{"formula": "Sc2AlN3", "sg": "C2/m", "case": "strontium incorporated on the scandium sublattice (Sr_{Sc}) (site 1 of 2), 6.25% Sr doping", "xc": "DFT (PBE)", "remark": "doubtful", "M_tot per cell [Bohr magnetons]": 0.042, "maximum site-projected spin moment [Bohr magnetons]": 0.008}
{"formula": "α-titanium tribromide", "case": "manganese incorporated on the titanium sublattice (Mn_{Ti}), 25% Mn doping", "xc": "DFT-LDA", "M_tot per cell [Bohr magnetons]": 7, "maximum site-projected spin moment [Bohr magnetons]": 4.127}
{"formula": "wurtzite aluminum nitride", "case": "neutral nitrogen self-interstitial (N_{i}), 36-atom supercell at -0.5% (0001) epitaxial strain", "xc": "WC", "M_tot per cell [Bohr magnetons]": 1, "maximum site-projected spin moment [Bohr magnetons]": 0.221}
{"formula": "CrGaO3", "sg": "R3c", "case": "germanium incorporated on the gallium sublattice (Ge_{Ga}), 25% Ge doping", "xc": "DFT (PBEsol)", "remark": "doubtful: the moment doesn't fit the electron count, so bands are partly filled on this k-mesh", "M_tot per cell [Bohr magnetons]": 12.76, "maximum site-projected spin moment [Bohr magnetons]": 2.571}
{"formula": "ordered Sn0.25Si0.25Ge0.5", "sg": "P3m1", "case": "phosphorus incorporated on the germanium sublattice (P_{Ge}) (next to 4 Si), 1 in every 16 substituted", "xc": "HSE03", "remark": "doubtful", "M_tot per cell [Bohr magnetons]": 0.013, "maximum site-projected spin moment [Bohr magnetons]": 0.003}
{"formula": "Ga2AlP3", "sg": "P3m1", "case": "neutral missing phosphorus atom (V_{P}) (next to 3 Al and 1 Ga), simulation box of 24 atoms", "xc": "DFT (PBE)", "remark": "doubtful: the moment doesn't fit the electron count, so bands are partly filled on this k-mesh", "M_tot per cell [Bohr magnetons]": 0.777, "maximum site-projected spin moment [Bohr magnetons]": 0.053}
{"formula": "Ga3Al5As4Sb4", "sg": "P3m1", "case": "beryllium incorporated on the aluminum sublattice (Be_{Al}) (site 4 of 5), 20% Be doping", "xc": "DFT (PBEsol)", "remark": "doubtful", "M_tot per cell [Bohr magnetons]": 0.149, "maximum site-projected spin moment [Bohr magnetons]": 0.018}
{"formula": "hexagonal lithium peroxide", "sg": "P6_3/mmc", "case": "neutral missing lithium atom (V_{Li}) (site 2 of 2), simulation box of 32 atoms", "xc": "PBEsol+D3(BJ)", "M_tot per cell [Bohr magnetons]": 1, "maximum site-projected spin moment [Bohr magnetons]": 0.142}
{"formula": "Mg2Cd4Se3Te3", "sg": "P3m1", "case": "Ga substituting for Cd (site 2 of 4), 1 in 12", "xc": "DFT (PBE)", "remark": "doubtful: the moment doesn't fit the electron count, so bands are partly filled on this k-mesh", "M_tot per cell [Bohr magnetons]": 0.669, "maximum site-projected spin moment [Bohr magnetons]": 0.149}
{"formula": "ScCu2InO4", "sg": "P2/m", "case": "neutral oxygen self-interstitial (O_{i}), simulation box of 32 atoms", "xc": "r2SCAN meta-GGA", "M_tot per cell [Bohr magnetons]": 2, "maximum site-projected spin moment [Bohr magnetons]": 0.421}
{"formula": "spinel zinc gallate", "sg": "Fd-3m", "case": "copper incorporated on the zinc sublattice (Cu_{Zn}), 1 in every 4 substituted", "xc": "DFT (PBE)", "M_tot per cell [Bohr magnetons]": 1, "maximum site-projected spin moment [Bohr magnetons]": 0.613}
{"formula": "Ca2WMoO8", "sg": "C2", "case": "nitrogen incorporated on the oxygen sublattice (N_{O}) (site 1 of 4), 12.5% N doping", "xc": "WC", "M_tot per cell [Bohr magnetons]": 1, "maximum site-projected spin moment [Bohr magnetons]": 0.627}
{"formula": "InAlO3", "sg": "P63/mmc", "case": "neutral Al vacancy, 30-atom cell", "xc": "DFT (PBEsol)", "M_tot per cell [Bohr magnetons]": 2.999, "maximum site-projected spin moment [Bohr magnetons]": 0.459}
{"formula": "ordered AlSe0.25S0.75", "sg": "P3m1", "case": "neutral missing aluminum atom (V_{Al}) (site 3 of 4), simulation box of 32 atoms", "xc": "DFT-LDA", "remark": "doubtful", "M_tot per cell [Bohr magnetons]": 0.071, "maximum site-projected spin moment [Bohr magnetons]": 0.006}
{"formula": "phenacite-type germanium nitride", "case": "neutral missing germanium atom (V_{Ge}), simulation box of 28 atoms", "xc": "DFT (PBEsol)", "M_tot per cell [Bohr magnetons]": 4}
{"formula": "trigonal Ge2Bi2Te5", "case": "neutral germanium self-interstitial (Ge_{i}), simulation box of 36 atoms", "xc": "HSE06 hybrid DFT", "remark": "doubtful", "M_tot per cell [Bohr magnetons]": 0.499, "maximum site-projected spin moment [Bohr magnetons]": 0.045}
{"formula": "ordered Ba0.5Sr0.5F2", "sg": "Pmn2_1", "case": "neutral missing fluorine atom (V_{F}) (next to 3 Ba and 1 Sr), simulation box of 24 atoms", "xc": "PBE+D3(BJ)", "remark": "doubtful", "M_tot per cell [Bohr magnetons]": 0.000, "maximum site-projected spin moment [Bohr magnetons]": 0.000}
{"formula": "ordered Mg0.5Zn0.5O", "sg": "P-6m2", "case": "copper incorporated on the magnesium sublattice (Cu_{Mg}), 1 in every 8 substituted", "xc": "vdW-DF-cx", "M_tot per cell [Bohr magnetons]": 1, "maximum site-projected spin moment [Bohr magnetons]": 0.576}
{"formula": "SiGe", "sg": "P21", "case": "neutral H interstitial, 32-atom cell", "xc": "DFT (PBE)", "remark": "doubtful", "M_tot per cell [Bohr magnetons]": 0.106, "maximum site-projected spin moment [Bohr magnetons]": 0.004}
{"formula": "W2S3Se", "sg": "P-6m2", "case": "As substituting for S (site 3 of 3), 1 in 18", "xc": "PBE+D3(BJ)", "remark": "doubtful", "M_tot per cell [Bohr magnetons]": 0.250, "maximum site-projected spin moment [Bohr magnetons]": 0.038}
{"formula": "Mg2GeSiN4", "sg": "P2_1", "case": "carbon incorporated on the nitrogen sublattice (C_{N}) (site 4 of 4), 1 in every 16 substituted", "xc": "vdW-DF", "M_tot per cell [Bohr magnetons]": 1, "maximum site-projected spin moment [Bohr magnetons]": 0.681}
{"formula": "YSc2N3", "sg": "Pmmm", "case": "carbon incorporated on the nitrogen sublattice (C_{N}) (site 2 of 4), 1 in every 12 substituted", "xc": "DFT (PBE)", "remark": "doubtful: the moment doesn't fit the electron count, so bands are partly filled on this k-mesh", "M_tot per cell [Bohr magnetons]": 0.717, "maximum site-projected spin moment [Bohr magnetons]": 0.196}
{"formula": "Zn3In2Te6", "sg": "P3m1", "case": "germanium incorporated on the indium sublattice (Ge_{In}) (4-fold site), 1 in every 6 substituted", "xc": "rVV10", "remark": "doubtful: the moment doesn't fit the electron count, so bands are partly filled on this k-mesh", "M_tot per cell [Bohr magnetons]": 0.554, "maximum site-projected spin moment [Bohr magnetons]": 0.043}
{"formula": "SrTiO3 (STO)", "sg": "P4/mmm", "case": "neutral missing titanium atom (V_{Ti}), 30-atom supercell at +1.5% (001) epitaxial strain", "xc": "PBEsol+U", "M_tot per cell [Bohr magnetons]": 4, "maximum site-projected spin moment [Bohr magnetons]": 0.459}